Calculated properties

ReNaKRbO4 (I-4, No. 82) by revPBE0 (remark: doubtful: the cell and its end members may not have kept one structure) -> excess enthalpy over a mechanical mixture of I-4 RbK2ReO4 and I-4 RbNa2ReO4 -15.12 meV atom⁻¹